DFT results

MoPt2-type VPt2 (Immm), (001) surface, 12.6 Å film; DFT (PBE); E_vac − E_F 5.24 eV
Sn3Ge (P-4m2); DFT (PBEsol); electronic density of states near the Fermi level (within about 0.4 eV) 0.100 states/eV per atom; mixing energy relative to Ge and Sn in the Fd-3m structure 30.91 meV atom⁻¹